Calculated properties

compound & system & theory & calculated largest gap near E$_F$ [eV] & calculated ε(lowest unoccupied) − ε(highest occupied) [eV] & total spin magnetic moment of the cell [μB] & max. atomic spin moment m$_s$ [μB] \\
\hline
phenacite-type germanium(IV) nitride & substitutional Ag impurity at the Ge site, 5.56% Ag doping & HSE06 & 1.532 & 0.838 & 3 & 0.657 \\